ScCr6Ge6 (P6/mmm): theory against experiment

### Lattice constant c
| source | value | notes |
|---|---|---|
| r2SCAN | 8.215 Å | calculated |
| PBE | 8.276 Å | calculated |
| measured | 8.229 Å | HfFe6Ge6 type |

### Lattice constant a
| source | value | notes |
|---|---|---|
| PBE | 5.056 Å | calculated |
| r2SCAN | 5.018 Å | calculated |
| measured | 5.102 Å | HfFe6Ge6 type |